Calculated properties

the reaction CH3OH* → CH3O* + H* on Rh(111) precovered with 1.3 hfac per nm² (1.57 nm² cell, hfac: hexafluoroacetylacetonate) was studied in harmonic transition-state theory on rev-vdW-DF2 (remark: this method missed its lab check on clean surfaces' barriers; the barrier may be too high, as the path starts above the reactants' lowest state; any barrier to entering the layer is left out), where its log10 of the reactive sticking coefficient at 300 °C, neglecting site blocking by the layer equals -3.1.

Te on S's site in zinc-blende CdS in F-43m was studied in DD-RSH-CAM, where its q_max (stable charge states) equals 2 e and its minimum stable charge state equals 0.00 e.

the gas-phase abstraction Al(N(CH3)2)3 + F → Al(CH3NCH2)(N(CH3)2)2 + HF was studied in ωB97X-D3(BJ), where its Al Hirshfeld charge (first product) equals 0.59 e, its newly formed F–H bond distance in product 2 equals 0.93 Å, its Mayer bond order of the new F-H bond in the second product equals 0.97 and its Hirshfeld atomic charge of F in the second reaction product equals -0.22 e.

An O atom (neighbours Ga at 1.80 Å (which has 4 O), Ga at 1.85 Å (4 O), Zn at 2.11 Å (4 O); 2.68 Å from the defect) at an O vacancy holding one H (charge -1; as H on metal; the missing O was bonded to 2 Ga and 1 Zn; nearest metals Ga at 1.4 Å, Ga at 2.1 Å, Zn at 2.6 Å, Ga at 2.9 Å and Ga at 3.1 Å) in a-In–Ga–Zn–O with cation ratio In:Ga:Zn = 1:2:1 was studied in r2SCAN (remark: not checked against measurements; a learned potential made the glass; it may ionize in a larger cell; metals trap two of the electrons, and in HSE06 such forms are almost never as stable as charge +1; without the cell's charged background, about 0.2 eV higher per unit of positive charge; with the core hole its sign may differ), where its ΔE_B(O 1s, initial state) with respect to the pristine-film O average equals -0.45 eV and its O 1s binding energy shift in the initial-state approximation, relative to the same atom without the defect equals -1.04 eV.

SiGe (F-43m) with Cd on 6.25% of the Ge sites (1.5×10²¹ cm⁻³) (ordered alloy, periodic array of neutral dopants, at the undoped r2SCAN lattice, no spin-orbit coupling) was studied in LAK on r²SCAN geometries (remark: not checked against measurements), where its VBM position above E_F in the charged, jellium-compensated undoped cell with the same hole count equals 0.655 eV.

Within LAK on r²SCAN geometries, an O atom (bonded to 2 Ga and 2 Zn; 3.89 Å from the defect) at interstitial H (charge +1; as a hydroxyl; nearest metals Zn at 2.3 Å, Zn at 2.4 Å, Zn at 2.4 Å, Ga at 2.6 Å and Zn at 3.1 Å) in non-crystalline Ga-Zn oxide of metal composition Ga:Zn = 1:5 (remark: such values missed their lab check; a learned potential made the glass; includes a lasting rearrangement of the glass) is found to have a ¹⁷O quadrupolar coupling constant C_Q of 3.03 MHz.

Li on Zn's site next to Mg on Zn's site in wurtzite ZnO in P63mc (charge 0, spin 1/2, about Cs symmetry, nucleus: Mg with 4 O at 1.93 to 1.97 Å, part of the defect, 3.28 Å from the atom with the most spin) was studied in HSE06, where its ²⁵Mg nuclear quadrupole coupling constant equals -3.48 MHz, its asymmetry parameter of the electric-field-gradient (EFG) tensor equals 0.34 and its Voronoi spin population of the atom equals -0.001 electrons.

Within HSE06 (partly with r²SCAN force constants) + T-matrix and Boltzmann transport, Rh on the Si site (Rh_Si) in β-trisilicon tetranitride in #176 (+1 charge state, 1 × 10²⁰ defects per cm³, excluding scattering by free carriers, isotropic average) (remark: the same calculation in r2SCAN missed its lab check on dopants that give free carriers; the defect's scattering is probably a little low; may not be converged in the phonon mesh; this method makes the pure crystal's conductivity far too high) is found to have a κ_lat at 300 K with boundary scattering (L = 20 nm) of 16.5 W/m-K, a κ_lat at 300 K with boundary scattering (L = 100 nm) of 28.0 W/m-K and a κ_lat at 300 K with boundary scattering (L = 1000 nm) of 40.4 W/m-K.

Within r²SCAN on HSE06 geometries, Os on the Zr site (Os_Zr) in monoclinic zirconium oxide in #14 (charge +2, spin 1, about C1 symmetry, nucleus: Os with 7 O at 1.88 to 2.10 Å, part of the defect and with the most spin) is found to have a Voronoi spin population of the atom of 1.269 electrons.

Within transition-state theory with Eckart tunneling on PW6B95-D3(BJ)//ωB97X-D3(BJ), the gas-phase protolysis Nb((CH3)3CN)(N(CH3)2)3 + (CH3)2NNH2 → Nb(CH3N(CH3)NH)((CH3)3CN)(N(CH3)2)2 + HN(CH3)2 (remark: the same calculation in ωB97M-V missed its lab check on rates) is found to have a log₁₀[k_∞(100 °C)/(cm³ molec⁻¹ s⁻¹)] of -20.2, a log₁₀[k_∞(200 °C)/(cm³ molec⁻¹ s⁻¹)] of -19.4, a log₁₀[k_∞(300 °C)/(cm³ molec⁻¹ s⁻¹)] of -18.9 and a log₁₀[k_∞(400 °C)/(cm³ molec⁻¹ s⁻¹)] of -18.5.

Within LAK on r²SCAN geometries, an In atom (neighbours O at 2.06, 2.11, 2.14 and 2.24 Å; H at 1.81 Å; nearest metal Ga at 3.05 Å; 1.81 Å from the defect) at an O vacancy holding one H (charge +1; as H on metal; the missing O was bonded to 3 In; nearest metals In at 1.9 Å, In at 2.1 Å, In at 2.3 Å, In at 3.1 Å and Ga at 3.3 Å) in amorphous In-Ga-Zn oxide (In:Ga:Zn = 2:1:1) (remark: such values missed their lab check, which had only other elements; a learned potential made the glass) is found to have an indium-115 quadrupolar coupling C_Q of 363 MHz and an EFG tensor asymmetry of 0.50.

cubic BN (F-43m) with C on 1.56% of the B sites (1.3×10²¹ cm⁻³) (periodic array of neutral dopants, at the undoped r2SCAN lattice, site symmetry 3m, no spin-orbit coupling) was studied in HSE06 on r²SCAN geometries (remark: not checked against measurements), where its atom-projected weight of C at the conduction band edge E_C equals 4.7 % and its exchange splitting of the conduction band minimum (minority minus majority spin) equals -0.151 eV.

Ni(CO)4 adsorbed on Si-terminated NiSi2(111) precovered with 5.2 CH3 per nm² (1.15 nm² cell) was studied in optB88-vdW//rev-vdW-DF2 (remark: the same calculation in rev-vdW-DF2 missed its lab check on clean surfaces), where its adsorbate binding energy (negative = attractive) equals -0.53 eV and its weakening of adsorption relative to the clean surface (positive if weaker) equals -0.03 eV.

A kink in the step along [-111] on the (211) surface of W in Im-3m (unreconstructed, from the vicinal (15 7 10) surface with kinks 8.2 Å apart and terraces 11.7 Å wide, for the W atom with 7 neighbours within 3.28 Å) was studied in PBEsol, where its atomic shift from the bulk-truncated position perpendicular to the vicinal plane (positive toward the vacuum) equals -0.24 Å, its mean bond strain with respect to the bulk crystal equals -4.0 % and its occupied d-band center relative to the Fermi level equals -2.13 eV.

Ga on the Ti site (Ga_Ti) in TiSi2 (titanium disilicide) in #63 (chemical potentials bounded by the elemental phases or spontaneous vacancy formation, competing compounds not considered) was studied in r2SCAN (remark: not checked against measurements), where its solution energy of Ga under Ti-rich conditions, relative to bulk Ga equals 4.72 eV and its solution energy of Ga under Si-rich conditions, relative to bulk Ga equals 3.30 eV.

Within ωB97M-V/SMD//B3LYP-D4, the second intermediate in the aqueous cleavage of the B-N bond of B(NH2)2-NHB(NH2)2 (a cluster model of boron nitride) by HF with H3O⁺ (3 further explicit waters, etchant at 1 mol/L, its parts already together, associative path; at this point: adduct) is found to have a Wiberg bond order (WBO) of the boron–nitrogen bond to the leaving group of 0.89, a q_IAO(central B) of 0.88 e, a charge of the departing N atom in the intrinsic atomic orbital basis of -0.87 e and a Wiberg index of the B–F bond just formed of 0.74.

A vacancy of Ti in rutile TiO2 in P42/mnm (net spin 2 μB at charge 0 and 1 μB at charge -1) was studied in HISS (remark: one charge is never the lowest (negative U); depends on the cell's size; such values missed their lab check), where its E(q = 0, R_eq of q = -1) − E(q = 0, R_eq of q = 0) equals 1.81 eV and its E(q = -1, R_eq of q = 0) − E(q = -1, R_eq of q = -1) equals 1.88 eV.

Within transition-state theory with Eckart tunneling on PW6B95-D3(BJ)//ωB97X-D3(BJ), the gas-phase silylation reaction RuOF4 + SiHCl3 → RuO(SiCl3)F3 + HF (remark: not checked against measurements) is found to have a log₁₀[k_∞(100 °C)/(cm³ molec⁻¹ s⁻¹)] of -33.1, a log₁₀[k_∞(200 °C)/(cm³ molec⁻¹ s⁻¹)] of -29.3, a log₁₀[k_∞(300 °C)/(cm³ molec⁻¹ s⁻¹)] of -26.8 and a log₁₀[k_∞(400 °C)/(cm³ molec⁻¹ s⁻¹)] of -24.9.

Al on the Y site (Al_Y) in cubic yttrium(III) oxide in #206 (charge +1, spin 1/2, on the Y site with 6 O at a mean 2.28 Å, about C1 symmetry, nucleus: Al with 4 O at 1.82 to 1.88 Å, part of the defect, 2.89 Å from the atom with the most spin) was studied in r²SCAN on HSE06 geometries (remark: the isotropic part lacks core polarization), where its isotropic hyperfine parameter a for ²⁷Al equals -5.93 MHz and its ²⁷Al anisotropic hyperfine constant b (A∥ = a + 2b) equals 0.38 MHz.

An O atom (bonded to 3 In and 1 Zn; 3.29 Å from the defect) at interstitial H (charge +1; as a hydroxyl; nearest metals In at 2.6 Å, In at 2.7 Å, In at 2.8 Å, In at 2.9 Å and In at 3.0 Å) in non-crystalline In-Zn oxide of metal composition In:Zn = 5:1 was studied in LAK on r²SCAN geometries (remark: such values missed their lab check; a learned potential made the glass), where its ¹⁷O quadrupolar coupling constant C_Q equals 2.33 MHz.

O-vacancy defect near the interface between SiO2 and Si(110) (5.0 Å into the amorphous SiO2 from interface 1, total charge 0, reaction: Si-Si + a free H atom → Si• + H-Si, or a bridge of H) was studied in r²SCAN + transition-state theory with a kT/h prefactor (remark: one path at one site in one model; not checked against measurements), where its log₁₀ of the forward reaction rate (s⁻¹) including zero-point energy at 125 °C equals -0.4, its log₁₀ of the forward reaction rate (s⁻¹) including zero-point energy at 400 °C equals 5.3, its log10 of the ZPE-corrected reverse rate constant in s⁻¹ at 125 °C equals -16.9 and its log10 of the ZPE-corrected reverse rate constant in s⁻¹ at 400 °C equals -4.5.

Within HSE06-D3(BJ)//r²SCAN+rVV10, the etch step (*O)Si(CH3)3 + HF(g) + HF(g) → (*O)SiF(CH3)2 + CH4(g) + HF(g) (HF replacing CH3, with a second HF as the proton's relay) on trimethylsilylated α-cristobalite SiO2(101) with 2.4 OSiMe3 and 2.4 OH per nm² (simulation cell with a 1.63 nm² cross-section parallel to the surface) (remark: r2SCAN+rVV10 missed its lab check on barriers; a higher saddle may lie on the way) is found to have an E(TS) − E(adsorbed state) of 2.03 eV, an E_TS − E_separated reactants of 0.74 eV, an E_TS − E_products(ads) of 2.81 eV and a largest cumulative energy rise from any state to a later one on the reaction and desorption pathway of 2.03 eV.

Within DD-PBE0 on HSE06 geometries, Ga on Si's site next to Mg on Si's site in 4H-SiC in P63mc (4H polytype, charge 0, spin 3/2, on the hexagonal site of Si and the quasi-cubic site of Si, about Cs symmetry, nucleus: C with 3 Si at 1.86 Å and 1 Mg at 2.17 Å, 3.34 Å from the atom with the most spin) is found to have a carbon-13 contact hyperfine coupling of 12.6 MHz, a ¹³C anisotropic hyperfine parameter b (A∥ = a + 2b) of 11.6 MHz and a Voronoi spin population of the atom of 0.376 electrons.

Within TASK, Al_Ga defect near the interface between amorphous Al2O3 and the amorphous InGaZnO4 beneath it (a-InGaZnO4 side, 2.2 Å from interface 1, site with 5 O nearest neighbors) (remark: one site in one model; a metastable level in HSE06; includes a wider rearrangement of the stack; involves a charge at which the stack's own anions bond to each other; the same calculation in HSE06 missed its lab check) is found to have a (+2/+1) charge transition level above the a-InGaZnO4 VBM of 0.99 eV.